Computed values

[r²SCAN] tetragonal Ca5Pd2Ge in I4/mcm: number of 4d electrons per palladium atom in filled states = 9.7, occupied Pd 4d band center relative to the Fermi level = -3.07 eV, number of 4s electrons per germanium atom in filled states = 1.8, occupied Ge 4s band center relative to the Fermi level = -8.01 eV, number of 4p electrons per germanium atom in filled states = 4.3, occupied Ge 4p band center relative to the Fermi level = -1.65 eV